- bond scission step CF3C(O)CHC(CF3)O* → CF2C(O)CHC(CF3)O* + F* on Ru(0001), hfac: hexafluoroacetylacetonate: optB88-vdW//rev-vdW-DF2 (remark: the same calculation in rev-vdW-DF2 missed its lab check) activation energy from the adsorbed reactant 0.65 eV
- surface reaction HCOOH_ads → HCOO_ads + H_ads on Mo(110) with 2.7 × 10¹⁴ cm⁻² of preadsorbed CH2CHCH2, simulation cell of 1.12 nm² in the surface plane: RPBE//rev-vdW-DF2 (remark: the barrier may be too high, as the path starts above the reactants' lowest state) activation energy from the adsorbed reactant 0.26 eV, reverse reaction barrier with respect to separately adsorbed products 1.61 eV, difference in gas-referenced transition-state energy between the covered and clean surfaces (covered − clean) 0.13 eV
- bond scission of adsorbed CH3C(CH)OH that gives CH2C(CH)OH* and H* on rhodium (111): r2SCAN+rVV10//rev-vdW-DF2 (remark: the same calculation in rev-vdW-DF2 missed its lab check; the slab's lower magnetic state isn't used) activation energy from the adsorbed reactant 0.62 eV
- the reaction CCHCHCHCCHO* → CCHCHCHC* + HCO* on Ir(211): rev-vdW-DF2 (remark: this method missed its lab check) activation energy from the adsorbed reactant 0.72 eV
- decomposition of adsorbed SiF3CH3 to adsorbed SiF2CH3 and adsorbed F on silicon-terminated tetragonal MoSi2(112) with 14.5 preadsorbed fluorine atoms per square nanometer, simulation cell of 1.24 nm² in the surface plane: rev-vdW-DF2 (remark: this method missed its lab check on clean surfaces' barriers; the surface itself rearranges; the layer rearranges into a lower form than its reference; an adsorbed state may be short-lived; the layer has a lower arrangement that the search missed; counts from the reactant's rearranged layer; the top may be too high, as its layer is in a higher form than the reactant's; may include a further rebuilding of the surface) activation energy from the adsorbed reactant 2.51 eV
- SiCl2N(CH3)2(ads) → N(CH3)2(ads) + SiCl2(ads) on C49-TiSi2(021) (Si termination, a < c < b): optB88-vdW//rev-vdW-DF2 (remark: the same calculation in rev-vdW-DF2 missed its lab check; the barrier may be too low, as DFT didn't follow the whole path) activation energy from the adsorbed reactant 0.38 eV
- the reaction NiCl* → Ni* + Cl* on Ni/Si-terminated NiSi(111): rev-vdW-DF2 (remark: this method missed its lab check; the saddle has no imaginary mode on a rigid slab; the surface itself rearranges; the barrier may be too low, as DFT didn't follow the whole path) activation energy from the adsorbed reactant 0.71 eV